According to HSE06 ΔSCF on r²SCAN+rVV10 geometries, a surface In atom (bonded to 5 O, and to I of the adsorbate; 0.8 Å below the adsorbate-free surface's top heavy atom) beside reacted SiH2I2 (split into H2ISi (on O) and I (on In)) on uncovered (111) face of In2O3 in its bixbyite form (coverage 0.56 per nm²) (remark: its lab check passed, but had no case like this; its calibration, in a metal, may not carry over; other products may be lower) has an EB(In 3d5/2) (adsorbate-free surface E_vac = 0, calibrated to one experimental line) of 449.21 eV. According to HSE06 ΔSCF on r²SCAN+rVV10 geometries, a surface In atom (bonded to 3 P, and to O of the adsorbate; 0.4 Å below the adsorbate-free surface's top heavy atom) beside intact adsorbed RuO4 on clean InP(110) slab (coverage 0.68 per nm²) (remark: its lab check passed, but had no case like this; partly dissociated, with a bond stretched by over 18%; its calibration, in a metal, may not carry over; at best metastable, as a reacted form is lower) has an EB(In 3d5/2) (adsorbate-free surface E_vac = 0, calibrated to one experimental line) of 449.00 eV.